When LiAg3Br4 [Pm-3m, No. 221] is calculated with r²SCAN+rVV10, the heat of formation is -0.74 eV atom⁻¹.